First-principles data

zinc-blende boron phosphide, Cl interstitial; DD-RSH-CAM (remark: a lower state may be missing; not converged with the cell's size; a charge may not be stable; this method missed its lab check); (0/1−) thermodynamic transition level above the valence band edge 1.90 eV; (0/1−) thermodynamic transition level below the conduction band edge 0.06 eV
B at the Ru(0001)/Si-terminated 3C-SiC(111) coincidence interface, areal solute density 1/0.76 nm⁻², commensurate 4:3 surface cells, θ = 30°, ε(SiC) = 1.4%, 1.4%; RPBE (remark: the same calculation in r2SCAN missed its lab check; an idealized interface, with no sites tried inside the SiC; a lower, rearranged form isn't counted); Rice-Wang strengthening energy per solute atom (positive = strengthening, negative = embrittling), solute remaining on the Ru surface 0.35 eV
w-CuI with a 180° domain wall on (11-20), armchair-type inversion domain boundary (IDB); HSE06 on r²SCAN+rVV10 geometries (remark: not checked against measurements; a lower form on the path isn't counted); areal energy density of the domain wall 88.7 mJ/m²; domain-wall motion barrier per unit wall area 44.5 mJ/m²
a-HfO2 (6.7 OH/nm²), Si atom (bonded to O and 3 C) of intact adsorbed SiMe3(OMe), θ = 0.84 nm⁻²; r²SCAN+rVV10 (remark: one small patch, and a learned potential made the glass); bond distance R(Si–O) 1.70 Å; shortest Si–C bond 1.85 Å; largest bond length d(Si–C) 1.87 Å; height h above the top non-H atom of the adsorbate-free slab 0.0 Å